PBEsol run on Al2PtIr in P4/mmm, no. 123 finished: elastic constant C13 = 182.3 GPa, elastic constant C33 = 271.9 GPa, elastic constant C44 = 97.70 GPa, Drude plasma energy (mean over directions) = 6.389 eV, Drude plasma energy (in the basal plane) = 5.153 eV, Drude plasma energy (along c) = 8.328 eV